We ran hybrid DFT (HSE06) on W on Si's site in HfSiO4 in I41/amd and found that its minimum W–O interatomic distance in charge state +2 is 1.74 angstrom, its magnitude of the W displacement from its lattice site for defect charge +2 is 0.00 angstrom, its minimum W–O interatomic distance in charge state +1 is 1.80 angstrom, its magnitude of the W displacement from its lattice site for defect charge +1 is 0.00 angstrom, its minimum W–O interatomic distance in charge state 0 is 1.83 angstrom and its magnitude of the W displacement from its lattice site for defect charge 0 is 0.05 angstrom.

We ran DFT (r2SCAN) on W_Zr in m-ZrO2 (remark: this charge state isn't settled) and found that its minimum W–O interatomic distance in charge state -3 is 2.03 angstrom, its magnitude of the W displacement from its lattice site for defect charge -3 is 0.65 angstrom, its minimum W–O interatomic distance in charge state -4 is 2.10 angstrom and its magnitude of the W displacement from its lattice site for defect charge -4 is 0.67 angstrom.